First-principles data

At the HISS level, a Si DB (Ge, O and Si back bonds) + H near the interface of HfO2/SiO2 with Si0.5Ge0.5(001) pseudomorphic to Si (in Si0.5Ge0.5, 0.4 Å from interface 4 (lower (001) face of Si0.5Ge0.5, against SiO2)) (remark: one site in one model; a lower structure may be missing; the same calculation in HSE06 missed its lab check) shows a passivation energy ΔE_pass w.r.t. molecular H2 at E_F − E_VBM = E_g/2 in Si0.5Ge0.5 (< 0 if exothermic) of -1.45 eV.
According to r²SCAN, an O vacancy with 2 H added, near the interface between amorphous SiO2 and the amorphous InGaZnO4 beneath it (model 2) (depth in a-InGaZnO4 = 1.2 Å, relative to interface 1) (remark: one site in one model; the defect moves or rebonds away from this site; a nearby site is lower; a lower structure may be missing; the passivant doesn't stay bonded at the defect; an unsure charge correction; not checked against measurements) has a passivation reaction energy at the midgap Fermi level of amorphous InGaZnO4, chemical potential set by H2 molecules (negative if exothermic) of -3.63 eV.
At the r²SCAN level, an In vacancy–H complex near the amorphous Al2O3/bixbyite In2O3(001) interface (3.7 Å inside the bixbyite In2O3 layer, measured from interface 1) (remark: one site in one model; not checked against measurements) shows a passivation energy E_pass relative to H2 molecules at E_F = E_VBM + E_g/2 of bixbyite In2O3 (< 0 if exothermic) of -2.93 eV.
At the HSE level, O vacancy with 2 added H atoms near the amorphous Al2O3/amorphous InGa3Zn2O8 interface (depth in a-InGa3Zn2O8 = 2.6 Å, relative to interface 1) (remark: one site in one model; includes a wider rearrangement of the stack; a lower structure may be missing; the passivant doesn't stay bonded at the defect; an unsure charge correction; its depth differs with its charge; not checked against measurements) shows a passivation reaction energy at the midgap Fermi level of amorphous InGa3Zn2O8, chemical potential set by H2 molecules (negative if exothermic) of -3.36 eV.
According to HISS, an O vacancy with added 2 H near the interface of amorphous Al2O3 on amorphous In3GaZn2O8 (6.7 Å into the amorphous In3GaZn2O8 from interface 2) (remark: one site in one model; the defect moves or rebonds away from this site; a lower structure may be missing; the passivant doesn't stay bonded at the defect; an unsure charge correction; not checked against measurements) has a passivation reaction energy at the midgap Fermi level of amorphous In3GaZn2O8, chemical potential set by H2 molecules (negative if exothermic) of -2.80 eV.
At the r²SCAN level, O vacancy with 2 added H atoms near the amorphous Al2O3/amorphous InGaZnO4 interface (depth in a-Al2O3 = 0.6 Å, relative to interface 1) (remark: one site in one model; a lower structure may be missing; the passivant doesn't stay bonded at the defect; not checked against measurements) shows a passivation reaction energy at the midgap Fermi level of amorphous InGaZnO4, chemical potential set by H2 molecules (negative if exothermic) of -2.05 eV.
At the HISS level, a Si dangling bond (backed by three Si, a model of the Pb1 centre) with added H near the interface of SiO2 on Si(001) (model 3) (1.1 Å into the Si from interface 1) (remark: one site in one model; a lower structure may be missing; the same calculation in HSE06 missed its lab check) shows an E(products) − E(reactants) for passivation by atom exchange with molecular H2, with ε_F at silicon midgap of -1.12 eV.
According to HSE, near-interface Sn_Zn plus H in an a-Al2O3/a-InGaZn4O7 stack (depth in a-InGaZn4O7 = 6.8 Å, relative to interface 1) (remark: one site in one model; not checked against measurements) has a passivation reaction energy at the midgap Fermi level of amorphous InGaZn4O7, chemical potential set by H2 molecules (negative if exothermic) of -1.22 eV.
According to r²SCAN, a Si vacancy with added 4 H near the interface of nitrided SiO2 on 4H-SiC(11-20) (d = 2.2 Å into 4H-SiC from interface 1) (remark: one site in one model; the defect moves or rebonds away from this site; includes a wider rearrangement of the stack; not checked against measurements) has a passivation reaction energy E_r w.r.t. H2 molecules, with the Fermi energy at the centre of the 4H-SiC band gap (negative values exothermic) of -6.56 eV.
At the r²SCAN level, near-interface Al_Zn plus H in an a-HfO2/a-InGaZn4O7 stack (depth in a-InGaZn4O7 = 0.1 Å, relative to interface 1) (remark: one site in one model; not checked against measurements) shows a passivation reaction energy at the midgap Fermi level of amorphous InGaZn4O7, chemical potential set by H2 molecules (negative if exothermic) of -1.44 eV.
According to HSE, V_O with added H near the a-HfO2/a-InGaZnO4 interface (depth in a-HfO2 = 1.9 Å, relative to interface 1) (remark: one site in one model; includes a wider rearrangement of the stack; a lower structure may be missing; the passivant doesn't stay bonded at the defect; not checked against measurements) has a passivation reaction energy at the midgap Fermi level of amorphous InGaZnO4, chemical potential set by H2 molecules (negative if exothermic) of -3.01 eV.
At the HSE level, a Ge dangling bond (backed by three Ge) with added H near the interface of GeO2 on Ge(001) (model 2) (in the germanium, 0.0 Å away from interface 2) (remark: one site in one model; a lower structure may be missing; not checked against measurements) shows an E(products) − E(reactants) for passivation by atom exchange with molecular H2, with ε_F at germanium midgap of -0.44 eV.